Q: What does GGA-PBEsol give for a neutral vacancy on the Mo sublattice in Zr3Nb2MoN6 in P-6m2 (periodic cell with 48 atoms)?
A: The mean density of states in a window of roughly ±0.4 eV centred on E_F is 0.408 states/eV per atom.

Task: estimate the GGA-PBEsol result for ordered ZrMoSi0.5Ge0.5 in P21/m.
Answer: mean density of states in a window of roughly ±0.4 eV centred on E_F 0.476 states/eV per atom, Hill shear modulus 101.1 GPa, Hill-averaged Young's modulus 257.1 GPa, maximum phonon frequency at Γ (simulation cell) 396.3 cm-1, E_mix (ref. ZrMoSi and ZrMoGe, both Pnma) -0.983 meV/atom and Voigt-Reuss-Hill Poisson ratio ν_VRH 0.271

Q: What does r²SCAN+D3(BJ)-ATM give for substitutional Ti on the Sc site (14-fold site) in Mg4Sc3Ag in P4/mmm (1/12 substitution) (remark: doubtful: the cells may be in different spin or electronic states, so their differences needn't come from the stated change)?
A: The mean density of states in a window of roughly ±0.4 eV centred on E_F is 0.682 states/eV per atom.

Q: What does r²SCAN+rVV10 give for a neutral Ru-on-La antisite in La2Ru3Ni in R-3m (24-atom cell)?
A: The mean density of states in a window of roughly ±0.4 eV centred on E_F is 1.013 states/eV per atom.